With vdW-DF-C09, we obtain for NaCuMnSe2 in Cm a magnetic moment of 0.0 Bohr magnetons per atom.
Calculations on TiRh4Zn2Ge in P4/mmm with HSE06 hybrid DFT yield a single-crystal elastic constant C33 of 285.2 GPa, a single-crystal elastic constant C44 of 95.48 GPa, a Voigt-Reuss-Hill Poisson ratio ν_VRH of 0.322, a speed of sound (longitudinal, polycrystalline) of 5.714 km/s, a v_t (polycrystal) of 2.930 km/s and a Debye temperature derived from elastic moduli of 410.0 K.